According to r²SCAN, the (103) surface of SmNbN2 in Pnma has an E_surf of 1.89 J/m^2.
According to r²SCAN, the (31-1) monoclinic BaMg₆Si₂ surface in C2/m, monoclinic has an E_surf of 0.68 J/m^2.